amorphous In-Ga-Zn oxide (In:Ga:Zn = 1:4:1), H atom (neighbours Ga at 1.66 Å (which has 3 O), Ga at 1.84 Å (4 O); nearest O at 2.69 and 2.72 Å) at an O vacancy holding one H (charge 0; as H on metal; the missing O was bonded to 1 In and 2 Ga; nearest metals Ga at 1.7 Å, Ga at 2.1 Å, In at 3.0 Å, Ga at 3.2 Å and Ga at 3.3 Å); HSE06 on r2SCAN geometries (remark: not checked against measurements; a learned potential made the glass; it may ionize in a larger cell; this form is never the stable one in HSE06); ¹H isotropic hyperfine coupling constant: 7.4 MHz; principal ¹H hyperfine coupling constant of least magnitude: 5.3 MHz; ¹H A-tensor principal value (middle by absolute value): 5.8 MHz; ¹H hyperfine coupling tensor principal component (largest in magnitude): 11.2 MHz